Calculated properties

Task: estimate the MACE-MPA-0 (machine-learned potential) result for SiGe (Cm).
Answer: volume 21.7 Å3/atom

Q: What does PBEsol give for BaSrBiF$_{2}$ (I4mm)?
A: The volume is 25.2 Å3/atom.

Task: estimate the MACE-MPA-0 (machine-learned potential) result for AgSO$_{4}$ (I$\bar{4}$) (remark: doubtful: it relaxed to a cell whose proportions differ from the given one's by over 8%).
Answer: volume 15.8 Å3/atom

Q: What does PET-OMAD-S (machine-learned potential) give for RbMgSb (P4/nmm)?
A: The volume is 33.0 Å3/atom.